First-principles data

WMoS4, 2D form by HSE06 → electron affinity 3.83 eV
InTeI, 2D form, +1.5% uniaxial strain along a shortest lattice vector by HSE06@PBE → electron affinity 4.07 eV